DFT results

r²SCAN run on CsAgGe2Cl6 (Pa-3) finished: energy of formation = -1.16 eV per atom